[r2SCAN meta-GGA] Sc2SrO4 [C2/c, No. 15]: electron density of states mass = 5.4 m_e, effective density of conduction states at 300 K = 3.1e+20 per cm³, distance to the next conduction band = 0.00 eV, hole mass = 3.0 m_e, hole density of states mass = 6.5 m_e, effective density of valence states at 300 K = 4.2e+20 per cm³